DFT results

AgTmSe2 (Pnma), start: r²SCAN, carriers: holes | G0W0@r²SCAN (remark: without spin-orbit coupling) | assured valence-band density of states effective mass in the G0W0 approximation: 1.50 m₀ | hole Fermi-surface complexity factor from one-shot GW: 3.0 | assured Fermi surface complexity factor for holes from G0W0: 3.0